DFT results

Crystal & Symmetry & Case & Functional & Result \\
\hline
Zn3S2Te & Imm2 & (0 1 0)-oriented surface, d_slab = 11.9 Å & hybrid DFT (HSE06) & electron affinity 3.33 eV \\
SrCaGe & P4/nmm & (1 0 0)-oriented surface, d_slab = 12.2 Å & hybrid DFT (HSE06) & IP 2.97 eV \\